## bare w-ZnO(10-10), surface Zn atom (bonded to 3 O, and to Cl of the adsorbate; level with the adsorbate-free surface's top heavy atom; one of 2 alike) beside intact adsorbed HfCl4, adsorbed at an areal density of 0.75/nm²
r2SCAN ΔSCF on r2SCAN+rVV10 geometries results
remark: its lab check passed, but had no case like this
core-level Zn 2p3/2 binding-energy shift (relative to the substrate's own line): 0.35 eV
initial-state part of the Zn 2p3/2 shift (relative to the substrate's own line): 0.29 eV
final-state (screening) part of the Zn 2p3/2 shift (relative to the substrate's own line): 0.06 eV